Ba₂PdAu₂ (C2/m)
functional: r²SCAN
λ_dip (reflectance): 430 nm
reflectance at the local minimum of the reflection spectrum: 33 %

Cs₂AmO₄ (I4/mmm)
functional: r²SCAN shifted to the HSE06 gap
n(E ⊥ c) at 589 nm: 2.74
refractive index for 589 nm light polarised parallel to the c-axis: 2.25

YIr₂In₇ (I4/mmm)
functional: r²SCAN
ħω_p: 4.95 eV
rms electron group velocity at EF: 6.71 ×10⁵ m/s
ρ0λ product: 14.3 ×10⁻¹⁶ Ω m²
smallest intraband plasma frequency: 4.46 eV
maximum plasma frequency: 5.17 eV
resistivity–mean free path product along the best axis: 13.3 ×10⁻¹⁶ Ω m²

Ba₃Ir₄Ge₄ (I4̄3m)
functional: r²SCAN
calculated VBM–CBM gap: 0.00 eV